At the rev-vdW-DF2 level, the reaction CH3C(C)CH2* → CH3C(C)CH* + H* on Ru(10-11) shows a transition-state C–H bond length for the bond being broken of 1.56 Å, a magnitude of the imaginary frequency at the transition state in the rigid-slab approximation of 911 cm-1, a net Bader charge on the adsorbate in the activated complex of -0.82 e and a ZPE correction to E_a,fwd of -0.13 eV.